Relaxed structures from a DFT study of these cases:
- MoO2Cl2 adsorbed on a full inhibitor layer of butylphosphonic acid (bound by BuPO3H2 → PC4H10O3* + ½ H2; 4.8 per nm²) on bare Pt(111)
- the reaction [C4H9O3P]H* + MoO2Cl2 → [C4H9O3P]MoO2Cl* + HCl at a full inhibitor layer of butylphosphonic acid (bound by BuPO3H2 → PC4H10O3* + ½ H2; 4.8 per nm²) on bare Pt(111)
- the reaction MoO2Cl2 → MoO2Cl* + Cl* at a full inhibitor layer of butylphosphonic acid (bound by BuPO3H2 → PC4H10O3* + ½ H2; 4.8 per nm²) on bare Pt(111)
- MoO2Cl2 adsorbed on a full inhibitor layer of butylphosphonic acid (bound by BuPO3H2 → PC4H10O3* + ½ H2; 4.8 per nm²), less one molecule per cell, on bare Pt(111)
- the reaction MoO2Cl2 → MoO2Cl* + Cl* at a full inhibitor layer of butylphosphonic acid (bound by BuPO3H2 → PC4H10O3* + ½ H2; 4.8 per nm²), less one molecule per cell, on bare Pt(111)

They can include metastable forms and reference structures, such as a clean host or a free molecule. Learned potentials proposed many of the starting structures, and made any amorphous part.

A slab (C32Cl2H80MoO26P8Pt100), relaxed in r2SCAN+rVV10 with the first 50 atoms held:
249
Lattice="13.878 0 0 -6.939 12.0187 0 0 0 32.5" pbc="T T F"
Pt 0 1.602 6
Pt 2.776 1.602 6
Pt 5.551 1.602 6
Pt 8.327 1.602 6
Pt 11.102 1.602 6
Pt -1.388 4.006 6
Pt 1.388 4.006 6
Pt 4.163 4.006 6
Pt 6.939 4.006 6
Pt 9.715 4.006 6
Pt -2.776 6.41 6
Pt 0 6.41 6
Pt 2.776 6.41 6
Pt 5.551 6.41 6
Pt 8.327 6.41 6
Pt -4.163 8.814 6
Pt -1.388 8.814 6
Pt 1.388 8.814 6
Pt 4.163 8.814 6
Pt 6.939 8.814 6
Pt -5.551 11.217 6
Pt -2.776 11.217 6
Pt 0 11.217 6
Pt 2.776 11.217 6
Pt 5.551 11.217 6
Pt 1.388 0.801 8.266
Pt 4.163 0.801 8.266
Pt 6.939 0.801 8.266
Pt 9.715 0.801 8.266
Pt 12.49 0.801 8.266
Pt 0 3.205 8.266
Pt 2.776 3.205 8.266
Pt 5.551 3.205 8.266
Pt 8.327 3.205 8.266
Pt 11.102 3.205 8.266
Pt -1.388 5.609 8.266
Pt 1.388 5.609 8.266
Pt 4.163 5.609 8.266
Pt 6.939 5.609 8.266
Pt 9.715 5.609 8.266
Pt -2.776 8.012 8.266
Pt 0 8.012 8.266
Pt 2.776 8.012 8.266
Pt 5.551 8.012 8.266
Pt 8.327 8.012 8.266
Pt -4.163 10.416 8.266
Pt -1.388 10.416 8.266
Pt 1.388 10.416 8.266
Pt 4.163 10.416 8.266
Pt 6.939 10.416 8.266
Pt 0.016 0.017 10.499
Pt 8.319 0.021 10.516
Pt 11.101 0.004 10.482
Pt -1.371 2.403 10.522
Pt 4.158 2.392 10.518
Pt 9.693 2.412 10.533
Pt -2.779 4.827 10.526
Pt 0.012 4.803 10.532
Pt -1.4 7.21 10.495
Pt 1.415 7.225 10.514
Pt 4.182 7.165 10.489
Pt -2.78 9.611 10.515
Pt 0.044 9.596 10.523
Pt 2.786 9.591 10.501
Pt 5.573 9.573 10.504
Pt 8.308 9.589 10.509
Pt -4.142 12.003 10.519
Pt -1.389 11.984 10.505
Pt 1.373 2.418 10.585
Pt 6.956 2.403 10.576
Pt 2.765 4.76 10.584
Pt 5.532 4.76 10.564
Pt 8.323 4.803 10.569
Pt 6.952 7.191 10.575
Pt 9.698 7.185 10.563
Pt 11.098 1.499 12.701
Pt -1.296 4.096 12.698
Pt 0.045 6.491 12.723
Pt -1.34 8.857 12.744
Pt 5.545 11.149 12.72
Pt -5.546 11.182 12.741
Pt 2.788 11.153 12.73
Pt 5.517 1.507 12.751
Pt 2.732 1.557 12.768
Pt 9.625 4.058 12.778
Pt 2.813 6.379 12.769
Pt 5.539 6.382 12.807
Pt 4.175 8.762 12.752
Pt -4.173 8.85 12.763
Pt 0.011 11.177 12.775
Pt 6.849 3.892 12.858
Pt -2.745 6.546 12.938
Pt 8.328 6.482 12.941
Pt 0.006 1.506 12.958
Pt 8.296 1.469 13.048
Pt 4.087 3.899 13.021
Pt 1.429 8.83 13.042
Pt 6.91 8.827 13.011
Pt -2.775 11.19 12.974
Pt 1.351 4.061 13.074
Cl 11.259 3.356 14.519
O 6.914 3.892 14.938
C -0.044 1.187 15.01
C 4.126 3.357 15.031
C -2.452 6.862 14.962
C 6.92 9.185 15.048
C -2.5 11.194 15.022
C 8.702 1.258 15.089
H 4.985 2.692 15.149
C 0.924 4.366 15.094
Mo 7.887 5.345 15.112
H 1.941 6.245 15.126
H -1.496 7.383 15.065
C 1.813 9.079 15.068
H 2.537 9.902 15.114
H 9.315 0.35 15.168
H 0.841 0.587 15.235
H 9.357 2.116 15.228
H 3.223 2.772 15.223
H -0.098 4.02 15.249
H 7.239 10.226 15.157
H -1.676 11.895 15.187
H 11.684 0.982 15.295
H 0.215 6.39 15.304
H -3.606 8.66 15.33
H -2.146 10.191 15.278
H 5.633 11.5 15.34
H 0.114 2.183 15.415
H -2.337 5.856 15.375
H 2.336 8.172 15.383
H 7.722 8.55 15.423
H 2.871 0.546 15.543
C 12.619 0.534 15.634
H 1.609 3.688 15.608
H 5.075 5.179 15.648
C 1.074 5.781 15.61
H 9.378 7.203 15.578
H 4.871 9.675 15.555
H 0.11 10.277 15.601
C -3.504 7.637 15.718
H 5.233 7.955 15.653
H 3.352 5.185 15.836
C 5.645 8.951 15.837
H -4.508 10.872 15.762
C 4.231 4.554 15.934
C -3.686 11.59 15.867
H 6.95 2.091 16.043
O 6.95 6.423 16.006
H -0.078 8.577 16.004
C 0.645 9.399 15.977
H 7.095 0.347 16.231
C 7.663 1.281 16.194
Cl 9.42 4.687 16.657
H -0.964 2.812 17.12
C 1.293 5.872 17.13
C 12.681 0.64 17.165
C -3.167 7.646 17.207
H 9.326 2.081 17.303
H 1.943 6.731 17.316
C 6.011 9.111 17.319
H 1.945 10.458 17.324
C -3.244 11.695 17.329
H 4.515 0.402 17.392
C 4.403 4.153 17.404
H -2.354 8.356 17.393
C 1.17 9.687 17.393
H 6.615 10.018 17.433
H 13.667 0.319 17.516
C 8.422 1.512 17.531
H 5.289 3.521 17.51
H 1.849 4.988 17.455
H -2.777 6.664 17.486
H 11.304 2.268 17.563
H 6.652 8.275 17.606
H 5.023 11.964 17.606
C 12.368 2.044 17.679
H 3.556 3.544 17.744
H -2.835 10.733 17.66
H -0.48 6.943 17.801
H 1.661 8.796 17.797
H 8.762 0.558 17.941
H 2.071 1.006 17.895
H 5.329 6.044 17.875
H 8.672 7.331 17.871
H -4.688 9.013 17.944
H -0.63 5.191 17.953
C 0.073 6.027 18.033
H 4.119 9.968 17.975
H -0.367 11.091 17.99
C -4.357 7.981 18.099
H 7.237 3.213 18.164
H 3.598 5.989 18.186
C 2.581 0.112 18.276
C 4.521 5.412 18.258
C 4.834 9.198 18.286
H 4.275 8.259 18.354
C 0.093 10.171 18.365
H -5.124 11.359 18.415
H -0.712 9.438 18.492
C 7.638 2.287 18.593
H 6.788 1.72 18.988
P -1.073 2.292 19.407
O 0.425 2.488 19.516
O 9.587 3.952 19.616
O 4.309 1.596 19.737
H 11.086 3.667 19.809
P 0.62 6.137 19.758
P -3.928 7.775 19.846
O 6.32 10.841 19.849
P 3.235 0.58 19.886
O -1.776 3.589 19.876
H 0.868 3.912 19.934
O 1.689 7.205 19.887
P 5.399 9.673 19.93
O 2.1 11.167 19.927
P 8.624 2.844 20.009
P 4.862 5.199 20.013
H 9.469 5.531 20.021
O -2.47 8.004 20.028
P 0.729 10.549 20.02
H 12.731 0.189 20.112
O 1.291 4.803 20.149
O 12.285 1.103 20.24
H 9.222 0.715 20.348
H 4.241 3.049 20.25
O 6.327 5.228 20.272
H 1.359 1.545 20.384
O 9.338 6.461 20.387
H -1.321 7.041 20.43
H 3.28 6.687 20.498
H 1.133 8.448 20.539
O 6.23 8.472 20.544
H 3.379 10.363 20.512
O -3.052 11.295 20.532
O 9.463 1.659 20.551
O 4.078 3.994 20.579
O -4.718 8.908 20.64
O -0.608 6.363 20.666
O 4.23 6.484 20.7
H 8.2 8.758 20.741
H -3.665 10.564 20.747
H -1.181 11.375 20.74
O -0.233 11.602 20.664
O 2.034 0.924 20.806
H 5.686 7.69 20.779
O 4.147 9.804 20.841
H 7.089 4.091 20.879
O 0.666 9.284 20.901
O 7.643 3.267 21.125

A slab (C32Cl2H80MoO26P8Pt100), relaxed in r2SCAN+rVV10 with the first 50 atoms held:
249
Lattice="13.878 0 0 -6.939 12.0187 0 0 0 32.5" pbc="T T F"
Pt 0 1.602 6
Pt 2.776 1.602 6
Pt 5.551 1.602 6
Pt 8.327 1.602 6
Pt 11.102 1.602 6
Pt -1.388 4.006 6
Pt 1.388 4.006 6
Pt 4.163 4.006 6
Pt 6.939 4.006 6
Pt 9.715 4.006 6
Pt -2.776 6.41 6
Pt 0 6.41 6
Pt 2.776 6.41 6
Pt 5.551 6.41 6
Pt 8.327 6.41 6
Pt -4.163 8.814 6
Pt -1.388 8.814 6
Pt 1.388 8.814 6
Pt 4.163 8.814 6
Pt 6.939 8.814 6
Pt -5.551 11.217 6
Pt -2.776 11.217 6
Pt 0 11.217 6
Pt 2.776 11.217 6
Pt 5.551 11.217 6
Pt 1.388 0.801 8.266
Pt 4.163 0.801 8.266
Pt 6.939 0.801 8.266
Pt 9.715 0.801 8.266
Pt 12.49 0.801 8.266
Pt 0 3.205 8.266
Pt 2.776 3.205 8.266
Pt 5.551 3.205 8.266
Pt 8.327 3.205 8.266
Pt 11.102 3.205 8.266
Pt -1.388 5.609 8.266
Pt 1.388 5.609 8.266
Pt 4.163 5.609 8.266
Pt 6.939 5.609 8.266
Pt 9.715 5.609 8.266
Pt -2.776 8.012 8.266
Pt 0 8.012 8.266
Pt 2.776 8.012 8.266
Pt 5.551 8.012 8.266
Pt 8.327 8.012 8.266
Pt -4.163 10.416 8.266
Pt -1.388 10.416 8.266
Pt 1.388 10.416 8.266
Pt 4.163 10.416 8.266
Pt 6.939 10.416 8.266
Pt 0.01 0.015 10.502
Pt 8.318 0.017 10.521
Pt 11.089 0.002 10.49
Pt -1.381 2.401 10.518
Pt 4.167 2.399 10.524
Pt 9.688 2.412 10.531
Pt -2.779 4.832 10.523
Pt 0.01 4.794 10.53
Pt -1.394 7.213 10.497
Pt 1.415 7.209 10.505
Pt 4.186 7.169 10.492
Pt -2.778 9.627 10.518
Pt 0.043 9.596 10.521
Pt 2.78 9.587 10.508
Pt 5.568 9.575 10.504
Pt 8.307 9.6 10.512
Pt -4.141 12.011 10.524
Pt -1.387 11.992 10.512
Pt 1.376 2.411 10.573
Pt 6.961 2.404 10.582
Pt 2.782 4.761 10.569
Pt 5.551 4.767 10.564
Pt 8.327 4.813 10.563
Pt 6.959 7.199 10.578
Pt 9.703 7.199 10.558
Pt 11.074 1.481 12.697
Pt -1.297 4.094 12.703
Pt 0.05 6.463 12.732
Pt -1.353 8.86 12.741
Pt 5.539 11.146 12.719
Pt 5.527 1.531 12.76
Pt 2.742 1.583 12.773
Pt 9.611 4.07 12.764
Pt 2.813 6.378 12.764
Pt 5.547 6.4 12.808
Pt 4.17 8.764 12.763
Pt -4.17 8.867 12.761
Pt 2.77 11.119 12.753
Pt -5.548 11.204 12.752
Pt 0.004 11.166 12.779
Pt -0.008 1.521 12.934
Pt 6.867 3.915 12.871
Pt -2.745 6.543 12.915
Pt 4.128 3.943 13.019
Pt 1.366 4.036 13.002
Pt 8.331 6.498 12.951
Pt 1.409 8.783 13.007
Pt 6.915 8.839 13.013
Pt -2.78 11.22 13.001
Pt 8.286 1.452 13.055
Cl 11.176 3.282 14.453
C -2.45 6.87 14.934
C -0.191 1.369 14.995
O 7.026 3.927 14.967
H -1.453 7.305 15.039
C 8.658 1.16 15.095
C 4.221 3.545 15.058
C 1.287 4.264 15.053
Mo 8.014 5.363 15.148
C 1.62 8.642 15.06
C 6.95 9.188 15.054
C -2.532 11.373 15.05
H 5.21 0.086 15.172
H 9.192 0.203 15.165
H 11.609 0.788 15.196
H 5.072 2.877 15.193
H 2.195 4.822 15.232
H -3.512 8.74 15.24
H 7.298 10.221 15.168
H 0.785 1.024 15.346
H 9.378 1.958 15.277
H -0.33 2.403 15.298
H 3.317 2.978 15.279
H 1.648 7.57 15.288
H 2.613 9.054 15.266
H 5.801 11.479 15.267
H 2.777 0.699 15.441
H 1.421 3.249 15.429
H -2.422 5.866 15.358
H 0.042 5.98 15.435
H 7.74 8.533 15.414
H -2.153 10.4 15.378
C 12.594 0.5 15.572
H 9.415 7.334 15.587
H 4.907 9.701 15.563
H 0.499 10.403 15.587
H -0.778 4.459 15.742
C -3.443 7.731 15.673
H 5.255 7.977 15.652
H -0.417 8.914 15.737
C 0.188 4.963 15.815
H 5.32 5.237 15.801
H 3.618 5.528 15.755
C 5.675 8.969 15.844
H -4.526 11.036 15.819
C 0.574 9.353 15.892
C -3.737 11.797 15.86
H 6.916 2.084 15.976
C 4.363 4.751 15.959
O 7.093 6.445 16.052
H 6.964 0.337 16.175
C 7.581 1.24 16.159
Cl 9.544 4.688 16.7
C 12.565 0.579 17.103
C -3.068 7.782 17.148
C 3.616 0.035 17.316
H 4.317 0.876 17.35
H 11.133 2.188 17.323
H -1.079 2.743 17.253
C 0.643 5.019 17.279
H 1.575 5.593 17.333
H -2.118 8.312 17.266
C 6.027 9.105 17.332
H 9.098 2.142 17.385
C 4.268 4.327 17.428
C 0.982 9.277 17.369
H 13.545 0.307 17.507
C 8.269 1.446 17.531
H -2.879 6.759 17.479
H 1.991 9.688 17.462
H 6.641 10.003 17.471
H 4.918 11.855 17.48
C 12.153 1.948 17.635
H 5.057 3.601 17.64
H 3.321 3.81 17.617
H 0.895 4.004 17.608
H 6.654 8.254 17.61
H 8.746 8.295 17.608
H 1.059 8.229 17.683
H -2.772 11.185 17.693
H 8.709 0.507 17.887
H 1.945 1.282 17.975
H 5.237 6.155 18.03
H -0.639 6.636 17.975
C -4.134 8.418 18.037
H -0.1 11.062 17.958
H 4.174 10.011 18.065
H -5.287 11.573 18.137
C 2.423 0.329 18.231
H 6.872 2.948 18.203
H 4.223 8.267 18.222
H -3.965 9.489 18.167
H -1.295 5.027 18.285
C -0.372 5.612 18.252
H 3.494 6.153 18.3
C 4.838 9.169 18.282
C 0.07 10.047 18.328
C 4.395 5.535 18.356
H -0.91 9.577 18.455
C 7.346 2.042 18.595
H 6.547 1.354 18.891
P 12.239 2.021 19.434
O 8.774 6.412 19.458
P -4.156 7.641 19.661
O -0.158 2.047 19.794
O 11.681 3.427 19.843
O 9.129 3.718 19.817
H 8.987 5.493 19.751
O 2.299 10.467 19.784
H 10.678 3.532 19.871
P 0.322 5.682 19.915
O 1.448 6.696 19.937
P 2.88 0.383 19.968
O 11.434 0.879 20.014
P 5.4 9.361 19.988
P 0.839 10.195 19.96
O 4.136 1.249 20.121
P 8.203 2.569 20.099
H 0.424 3.471 20.147
P 4.704 5.143 20.102
O -2.786 7.37 20.142
O 6.066 10.78 20.075
H 5.423 11.552 20.129
H 4.189 2.264 20.212
O 4.776 3.654 20.317
O 0.97 4.31 20.254
O 6.437 8.325 20.32
H 9.909 1.129 20.42
H 0.848 1.266 20.402
O -3.544 10.996 20.385
O 6.111 5.695 20.485
H 6.217 6.687 20.467
H 0.926 8.075 20.497
H 7.922 8.564 20.539
H 3.351 9.768 20.542
H 2.792 6.187 20.574
O -4.936 8.657 20.588
H -4.189 10.274 20.58
O 8.954 1.327 20.696
H -1.591 6.528 20.655
O 0.084 11.355 20.7
O 1.689 0.797 20.826
O 0.489 8.934 20.791
H 6.241 3.188 20.883
O -0.797 5.972 20.935
O 4.172 9.27 20.917
H 7.657 0.035 20.963
O 3.675 5.902 20.97
O 7.118 2.811 21.179

A slab (C32H80O24P8Pt100), relaxed in r2SCAN+rVV10 with the first 50 atoms held:
244
Lattice="13.878 0 0 -6.939 12.0187 0 0 0 27.5" pbc="T T F"
Pt 0 1.602 6
Pt 2.776 1.602 6
Pt 5.551 1.602 6
Pt 8.327 1.602 6
Pt 11.102 1.602 6
Pt -1.388 4.006 6
Pt 1.388 4.006 6
Pt 4.163 4.006 6
Pt 6.939 4.006 6
Pt 9.715 4.006 6
Pt -2.776 6.41 6
Pt 0 6.41 6
Pt 2.776 6.41 6
Pt 5.551 6.41 6
Pt 8.327 6.41 6
Pt -4.163 8.814 6
Pt -1.388 8.814 6
Pt 1.388 8.814 6
Pt 4.163 8.814 6
Pt 6.939 8.814 6
Pt -5.551 11.217 6
Pt -2.776 11.217 6
Pt 0 11.217 6
Pt 2.776 11.217 6
Pt 5.551 11.217 6
Pt 1.388 0.801 8.266
Pt 4.163 0.801 8.266
Pt 6.939 0.801 8.266
Pt 9.715 0.801 8.266
Pt 12.49 0.801 8.266
Pt 0 3.205 8.266
Pt 2.776 3.205 8.266
Pt 5.551 3.205 8.266
Pt 8.327 3.205 8.266
Pt 11.102 3.205 8.266
Pt -1.388 5.609 8.266
Pt 1.388 5.609 8.266
Pt 4.163 5.609 8.266
Pt 6.939 5.609 8.266
Pt 9.715 5.609 8.266
Pt -2.776 8.012 8.266
Pt 0 8.012 8.266
Pt 2.776 8.012 8.266
Pt 5.551 8.012 8.266
Pt 8.327 8.012 8.266
Pt -4.163 10.416 8.266
Pt -1.388 10.416 8.266
Pt 1.388 10.416 8.266
Pt 4.163 10.416 8.266
Pt 6.939 10.416 8.266
Pt 0.02 0.028 10.517
Pt 8.319 0.02 10.533
Pt -1.37 2.405 10.517
Pt 4.176 2.396 10.523
Pt 6.963 2.384 10.549
Pt 9.699 2.4 10.516
Pt -2.769 4.82 10.516
Pt 0.031 4.801 10.522
Pt 5.545 4.784 10.52
Pt 8.324 4.817 10.492
Pt -4.144 7.211 10.536
Pt -1.401 7.206 10.521
Pt 1.387 7.222 10.516
Pt 4.168 7.197 10.483
Pt 6.95 7.228 10.526
Pt -2.78 9.629 10.532
Pt 0.013 9.607 10.538
Pt 2.763 9.609 10.513
Pt 5.576 9.603 10.517
Pt 8.318 9.612 10.529
Pt -4.145 12.014 10.538
Pt -1.399 11.995 10.527
Pt 4.168 12.012 10.482
Pt 1.387 2.419 10.574
Pt 2.793 4.767 10.565
Pt 11.099 1.613 12.73
Pt -0.012 6.427 12.749
Pt 2.802 6.407 12.734
Pt 4.164 8.801 12.742
Pt 5.543 11.203 12.743
Pt 2.767 1.611 12.772
Pt 5.575 1.573 12.769
Pt -1.407 4.017 12.754
Pt 6.976 4.005 12.775
Pt 9.719 4.003 12.763
Pt 5.559 6.398 12.762
Pt 8.313 6.403 12.776
Pt -4.175 8.818 12.781
Pt -1.396 8.814 12.777
Pt -5.559 11.212 12.773
Pt 0.014 11.215 12.782
Pt 2.789 11.212 12.754
Pt -0.011 1.585 12.941
Pt 8.337 1.598 13.043
Pt 4.225 3.969 12.962
Pt 1.368 4.056 12.974
Pt -2.804 6.414 12.966
Pt 1.389 8.813 12.962
Pt 6.916 8.807 12.988
Pt -2.781 11.212 12.999
C -0.18 1.599 14.993
C 4.493 3.701 14.999
C 1.454 4.419 15.005
C -2.779 6.341 15.026
C 1.623 8.83 15.014
C 6.946 8.846 15.05
H 11.602 1.134 15.143
C 8.723 1.571 15.079
H 5.334 3.019 15.138
H 2.388 4.958 15.135
C -2.652 11.2 15.06
H 9.697 2.063 15.162
H -0.29 2.656 15.219
H 0.213 6.174 15.185
H 2.606 9.284 15.176
H 8.854 0.515 15.343
H 3.592 3.177 15.32
H -2.669 5.281 15.28
H -1.859 6.863 15.303
H 1.685 7.782 15.326
H 7.397 7.896 15.345
H 7.661 9.646 15.276
H -2.572 10.146 15.346
H 0.373 10.561 15.337
H -1.696 11.686 15.281
H 2.998 0.875 15.407
H 0.783 1.246 15.374
H 4.067 5.791 15.435
H -4.129 7.976 15.401
H 5.056 9.881 15.381
H 5.724 11.774 15.382
H 1.563 3.428 15.455
H 9.001 6.386 15.534
C 12.555 0.824 15.597
H 7.467 3.241 15.637
H -0.599 4.697 15.666
C 0.368 5.208 15.694
H 5.737 5.33 15.664
C -3.957 6.947 15.749
H -4.717 11.339 15.683
C 4.705 4.973 15.795
H 5.024 8.172 15.779
H -0.385 9.045 15.8
C 5.653 9.071 15.815
C 0.571 9.584 15.802
C -3.774 11.886 15.812
C 7.747 2.251 16.019
H 6.822 1.668 16.112
C 12.479 1.036 17.111
H -0.885 3.156 17.092
C 0.812 5.456 17.14
H 1.755 6.013 17.12
H 11.266 2.829 17.166
C 1.09 9.806 17.223
H 2.044 10.338 17.154
H 9.261 3.108 17.27
C 4.42 4.727 17.278
C -3.66 6.973 17.251
C 6.028 9.412 17.263
H 6.661 10.309 17.252
C -3.413 11.998 17.297
H 4.434 0.585 17.39
C 8.417 2.422 17.394
H 3.416 4.308 17.395
H -2.679 7.431 17.396
H 11.668 0.429 17.522
C 12.243 2.487 17.52
H 13.402 0.672 17.573
H 1.036 4.491 17.61
H 10.289 5.951 17.64
H -0.41 7.199 17.595
H -4.86 8.739 17.568
H 2.024 1.52 17.686
H 8.835 1.463 17.729
H 5.1 3.965 17.661
H 5.37 6.617 17.712
H 6.657 8.611 17.658
H 1.32 8.842 17.692
H -3.164 11.008 17.698
H -0.055 11.592 17.674
H 4.209 10.448 17.902
C -0.2 6.203 18.002
H 3.633 6.629 17.95
C 2.409 0.6 18.143
H 7.046 3.924 18.131
H -1.146 5.662 18.058
C 4.531 6.019 18.085
H 8.242 7.259 18.146
C 9.203 7.776 18.059
C 0.158 10.616 18.125
C 4.864 9.634 18.221
H 4.229 8.745 18.299
H -0.8 10.114 18.299
H -5.377 11.933 18.259
C 7.483 2.978 18.467
H 6.661 2.287 18.681
P -1.536 2.703 19.307
O 2.406 11.188 19.535
O 4.16 2 19.604
O -2.08 4.145 19.608
O -0.054 2.761 19.654
H 10.806 4.256 19.73
P 0.399 6.432 19.688
O 1.555 7.411 19.7
P -4.061 8.152 19.718
O -2.599 8.424 19.679
P 0.948 10.904 19.724
P 2.977 1.027 19.787
O 9.264 4.514 19.82
H 4.245 2.948 19.949
P 4.83 5.82 19.866
P 5.451 10.011 19.888
O 6.106 11.44 19.852
H 12.416 0.192 19.981
O 11.528 1.62 19.98
P 8.314 3.363 20.021
H 0.45 4.232 20.062
H 0.991 2.017 20.234
O 4.873 4.363 20.24
O 0.961 5.081 20.215
O 6.25 6.407 20.163
H -1.479 7.515 20.242
O -4.817 9.454 20.212
H 10.017 1.886 20.302
H 2.915 6.928 20.275
H 6.306 7.401 20.291
O 6.508 9.021 20.295
H 8.06 9.334 20.33
O 7.119 0.082 20.39
H 9.283 6.092 20.367
H 1.054 8.824 20.352
H 3.426 10.505 20.399
O -3.331 11.787 20.44
O 9.039 2.072 20.53
H -3.89 10.975 20.473
O 3.834 6.706 20.644
O -0.781 6.861 20.586
O 0.645 9.688 20.647
H 7.757 0.761 20.692
O 1.844 1.567 20.653
O 9.334 7.033 20.687
H 6.33 3.92 20.81
O 4.226 10.02 20.828
O 7.222 3.565 21.1
